We ran PW91 on BiPd (R-3m) (remark: doubtful: it includes the strain energy of another functional's geometry) and found that its ΔE relative to Cmc21 is 142.0 meV atom⁻¹. We ran SevenNet-l3i5 (machine-learned potential) on stannous oxide (SnO) (F$\bar{4}$3m, cubic) (remark: doubtful: it includes the strain energy of another functional's geometry) and found that its ΔE relative to Cmc21 is 353.7 meV atom⁻¹. When α-Al2O3 (R-3c) is calculated with PBE (remark: doubtful: it includes the strain energy of another functional's geometry), the ΔE relative to Cmc21 is -62.42 meV atom⁻¹. We ran SevenNet-l3i5 (machine-learned potential) on TiTaO$_{4}$ (Cmmm, orthorhombic) and found that its ΔE relative to Cmc21 is -122.8 meV atom⁻¹. When VTaO$_{4}$ (Cmmm, orthorhombic) is calculated with BLYP (remark: doubtful: it includes the strain energy of another functional's geometry), the ΔE relative to Cmc21 is -130.0 meV atom⁻¹.